Simulation summary

When the gas-phase dissociative ionization e⁻ + B(OMe)2 → B(OMe) + OCH3⁺ (rearranged) + 2 e⁻ is calculated with ωB97M-V//ωB97X-D3(BJ) (remark: not checked against measurements), the thermochemical threshold energy at 0 K is 10.62 eV.

We ran B2GP-PLYP-D3(BJ)//ωB97X-D3(BJ) on the HfCl3 + rearranged SiH3O⁺ + 2e⁻ channel in the electron ionization of gas-phase HfCl3(OSiH3) (remark: not checked against measurements) and found that its thermochemical threshold energy at 0 K is 12.35 eV.

When the gas-phase dissociative electron attachment e⁻ + Rh(iPr-amd)(CO) → Rh(iPr-amd)⁻ + CO (iPr-amd: N,N'-diisopropylacetamidinato) is calculated with r²SCAN-D4//ωB97X-D3(BJ) (remark: not checked against measurements; a ground state's spin is unsure), the thermochemical threshold energy at 0 K is 2.28 eV.

When the gas-phase dissociative ionization e⁻ + EtOH → OEt⁺ (rearranged) + H + 2 e⁻ (parent molecule: ethanol) is calculated with B2GP-PLYP-D3(BJ)//ωB97X-D3(BJ) (remark: this method's mean absolute error is over its lab check's limit), the thermochemical threshold energy at 0 K is 10.60 eV.

We ran r²SCAN-D4//ωB97X-D3(BJ) on the ionizing electron–AlH(CF3) collision producing AlH + CF3⁺ + 2e in the gas phase (remark: not checked against measurements) and found that its thermochemical threshold energy at 0 K is 11.12 eV.

We ran r²SCAN-D4//ωB97X-D3(BJ) on the gas-phase dissociative electron attachment e⁻ + SiH3(NHtBu) → SiH3⁻ + NHtBu (remark: not checked against measurements) and found that its thermochemical threshold energy at 0 K is 2.50 eV.

When the gas-phase dissociative ionization e⁻ + Sn(OEt) → Sn + OEt⁺ (rearranged) + 2 e⁻ is calculated with B2GP-PLYP-D3(BJ)//ωB97X-D3(BJ) (remark: not checked against measurements; an atom's spin-orbit lowering may be too small), the thermochemical threshold energy at 0 K is 9.50 eV.

When the gas-phase dissociative ionization e⁻ + AuMe3 → AuMe2 + CH3⁺ + 2 e⁻ is calculated with CCSD(T)//ωB97X-D3(BJ) (remark: not checked against measurements), the thermochemical threshold energy at 0 K is 11.59 eV.

We ran r²SCAN-D4//ωB97X-D3(BJ) on the Cl-loss channel forming CoCl2⁻ in DEA to gaseous CoCl3 (remark: not checked against measurements) and found that its thermochemical threshold energy at 0 K is 0.01 eV.

We ran ωB97M-V//ωB97X-D3(BJ) on the gas-phase dissociative ionization e⁻ + HfCpBr → HfBr + Cp⁺ + 2 e⁻ (remark: not checked against measurements; a ground state's spin is unsure; spin-contaminated) and found that its thermochemical threshold energy at 0 K is 13.00 eV.

We ran ωB97M-V//ωB97X-D3(BJ) on the gas-phase dissociative electron attachment e⁻ + AsBr2 → AsBr + Br⁻ (remark: not checked against measurements) and found that its thermochemical threshold energy at 0 K is -0.71 eV.

We ran B2GP-PLYP-D3(BJ)//ωB97X-D3(BJ) on the gas-phase dissociative ionization e⁻ + LaMe2(OH) → LaMe2⁺ + OH + 2 e⁻ (remark: not checked against measurements) and found that its thermochemical threshold energy at 0 K is 10.49 eV.

When the gas-phase ion-pair formation e⁻ + As(iPr)Cl2 → AsCl2⁻ + iPr⁺ + e⁻ is calculated with PBE0-D3(BJ)//ωB97X-D3(BJ) (remark: not checked against measurements; a ground state's spin is unsure), the thermochemical threshold energy at 0 K is 8.13 eV.

We ran r²SCAN-D4//ωB97X-D3(BJ) on the gas-phase dissociative electron attachment e⁻ + SiMeEt → SiEt + CH3⁻ (remark: not checked against measurements) and found that its thermochemical threshold energy at 0 K is 3.04 eV.

We ran ωB97M-V//ωB97X-D3(BJ) on the gas-phase dissociative electron attachment e⁻ + Zr(CH2Ph)Cl3 → ZrCl3 + CH2Ph⁻ (remark: not checked against measurements) and found that its thermochemical threshold energy at 0 K is 1.84 eV.

When the gas-phase electron-impact dissociative ionization e + MoCl2(CO) → MoCl(CO)⁺ + Cl + 2e is calculated with B2GP-PLYP-D3(BJ)//ωB97X-D3(BJ) (remark: not checked against measurements; a ground state's spin is unsure), the thermochemical threshold energy at 0 K is 11.53 eV.

We ran ωB97M-V//ωB97X-D3(BJ) on the gas-phase dissociative electron attachment e⁻ + CrO2Br → CrO2 + Br⁻ (remark: not checked against measurements) and found that its thermochemical threshold energy at 0 K is -0.47 eV.

When the I-loss channel forming CHI⁻ in DEA to gaseous CHI2 is calculated with CCSD(T)//ωB97X-D3(BJ) (remark: not checked against measurements), the thermochemical threshold energy at 0 K is 0.72 eV.

When the gas-phase dissociative ionization e⁻ + Sn(nBu)Cl3 → SnCl3 + nBu⁺ (rearranged) + 2 e⁻ is calculated with B2GP-PLYP-D3(BJ)//ωB97X-D3(BJ) (remark: not checked against measurements), the thermochemical threshold energy at 0 K is 9.90 eV.

When the gas-phase dissociative ionization e⁻ + IrCl2(NH2) → IrCl2 + NH2⁺ + 2 e⁻ is calculated with B2GP-PLYP-D3(BJ)//ωB97X-D3(BJ) (remark: not checked against measurements), the thermochemical threshold energy at 0 K is 13.94 eV.

When the gas-phase dissociative ionization e⁻ + Zr(NMe2)(OH)2 → Zr(NMe2)(OH)⁺ + OH + 2 e⁻ is calculated with ωB97M-V//ωB97X-D3(BJ) (remark: not checked against measurements), the thermochemical threshold energy at 0 K is 11.35 eV.

We ran B2GP-PLYP-D3(BJ)//ωB97X-D3(BJ) on the gas-phase ion-pair formation e⁻ + Rh(SiH3) → Rh⁺ + SiH3⁻ + e⁻ (remark: not checked against measurements; an atom's spin-orbit lowering may be too small) and found that its thermochemical threshold energy at 0 K is 8.99 eV.

When the gas-phase dissociative ionization e⁻ + SnF2(NH2) → SnF(NH2)⁺ + F + 2 e⁻ is calculated with B2GP-PLYP-D3(BJ)//ωB97X-D3(BJ) (remark: not checked against measurements), the thermochemical threshold energy at 0 K is 11.87 eV.

We ran r²SCAN-D4//ωB97X-D3(BJ) on the gas-phase dissociative ionization e⁻ + Ir(C5Me5)(CO) → Ir(C5Me5) + CO⁺ + 2 e⁻ (remark: not checked against measurements; a ground state's spin is unsure) and found that its thermochemical threshold energy at 0 K is 17.08 eV.

We ran r²SCAN-D4//ωB97X-D3(BJ) on the gas-phase dissociative ionization e⁻ + BMeBr2 → BBr2⁺ + CH3 + 2 e⁻ (remark: not checked against measurements) and found that its thermochemical threshold energy at 0 K is 11.36 eV.

We ran ωB97M-V//ωB97X-D3(BJ) on the gas-phase dissociative electron attachment e⁻ + InCl(NEtMe) → In(NEtMe)⁻ + Cl (remark: not checked against measurements) and found that its thermochemical threshold energy at 0 K is 2.37 eV.

We ran B2GP-PLYP-D3(BJ)//ωB97X-D3(BJ) on the gas-phase dissociative electron attachment e⁻ + SiF3(StBu) → SiF2(StBu)⁻ + F (remark: not checked against measurements) and found that its thermochemical threshold energy at 0 K is 4.67 eV.

When the gas-phase ion-pair formation e⁻ + ZnEt(NEtMe) → Zn(NEtMe)⁻ + C2H5⁺ + e⁻ is calculated with PBE0-D3(BJ)//ωB97X-D3(BJ) (remark: not checked against measurements), the thermochemical threshold energy at 0 K is 9.74 eV.

We ran B2GP-PLYP-D3(BJ)//ωB97X-D3(BJ) on the gas-phase dissociative ionization e⁻ + Hdmamp → (CH3)2NCHC(CH3)2OH⁺ + H + 2 e⁻ (parent molecule: 1-dimethylamino-2-methyl-2-propanol) (remark: this method's mean absolute error is over its lab check's limit) and found that its thermochemical threshold energy at 0 K is 8.93 eV.

We ran PBE0-D3(BJ)//ωB97X-D3(BJ) on the gas-phase ion-pair formation e⁻ + SiH3(NsBu2) → SiH3⁻ + NsBu2⁺ (rearranged) + e⁻ (remark: not checked against measurements) and found that its thermochemical threshold energy at 0 K is 6.72 eV.

When the gas-phase dissociative ionization e⁻ + InCl2(NMe3) → InCl2 + NMe3⁺ + 2 e⁻ is calculated with ωB97M-V//ωB97X-D3(BJ) (remark: not checked against measurements), the thermochemical threshold energy at 0 K is 8.88 eV.

When the gas-phase ion-pair formation e⁻ + MgCp(SH) → Mg(SH)⁺ + Cp⁻ + e⁻ is calculated with PBE0-D3(BJ)//ωB97X-D3(BJ) (remark: not checked against measurements), the thermochemical threshold energy at 0 K is 9.08 eV.